First-principles data

At the DFT (r2SCAN) level, SrCa4CdSe6 (C2/m) (-3.6% biaxial strain in the (010) plane) shows an energy relative to the unstrained cell of 23.76 meV/atom and a mean in-plane stress, positive in tension of -4.192 GPa. At the r²SCAN+rVV10 level, LiScPb2O6 (R3) (-0.8% uniaxial strain along [11-20]) shows an energy relative to the unstrained cell of 0.370 meV/atom and a uniaxial stress, positive in tension of -1.196 GPa. At the DFT (PBEsol) level, In2AlGaP2Sb2 (Cm) (-0.8% biaxial strain in the (010) plane) shows an energy relative to the unstrained cell of 1.294 meV/atom and a mean in-plane stress, positive in tension of -0.970 GPa. According to DFT (PBEsol), K2HgSiSe4 (I-42m) (-2.4% uniaxial strain along [001]) has an energy relative to the unstrained cell of 3.277 meV/atom and a uniaxial stress, positive in tension of -1.633 GPa. According to DFT (PBEsol), Cu2InGaTe4 (I-4) (+0.75% biaxial strain in the (110) plane) has an energy relative to the unstrained cell of 0.966 meV/atom and a mean in-plane stress, positive in tension of 0.729 GPa. At the PET-OMat-S+D3(BJ) (machine-learned potential) level, CsK2Sb (Fm-3m) (-3% biaxial strain in the (001) plane) shows an energy relative to the unstrained cell of 5.383 meV/atom and a mean in-plane stress, positive in tension of -0.754 GPa. At the DFT (r2SCAN) level, ilmenite-type CaSnO3 (-1% uniaxial strain along [11-20]) shows an energy relative to the unstrained cell of 0.708 meV/atom and a uniaxial stress, positive in tension of -1.680 GPa. According to SevenNet-0 (machine-learned potential), antiperovskite Co4N (-1.5% biaxial strain in the (111) plane) has an energy relative to the unstrained cell of 4.483 meV/atom and a mean in-plane stress, positive in tension of -4.770 GPa.